| crystal | symmetry | case | theory | electron binding energy with the Fermi level taken as zero [eV] | core-electron binding energy shift (ΔCEBE) [eV] | core-level shift excluding final-state screening [eV] | BE shift due to core-hole screening [eV] |
|---|---|---|---|---|---|---|---|
| Bi6RuO12 | P-1, triclinic | Bi 4f photoelectron line, reference: bismuth, in space group 166 | DFT (r2SCAN) | 157.21 | 0.21 | -0.54 | 0.74 |
| Rh2Al5 | P63/mmc, hexagonal | Rh 3d photoelectron line, reference: rhodium, in space group 225 | DFT (r2SCAN) | 307.79 | 0.59 | -0.05 | 0.64 |
| Ti3Cu3O | Fd-3m | O 1s core level, reference: IrO2, in space group 136 | DFT (r2SCAN) | 532.21 | 2.21 | 1.61 | 0.60 |
| NbRh3 | Pm-3m | Rh 3d core level, reference: rhodium, in space group 225 | DFT (r2SCAN) | 307.17 | -0.03 | -0.19 | 0.16 |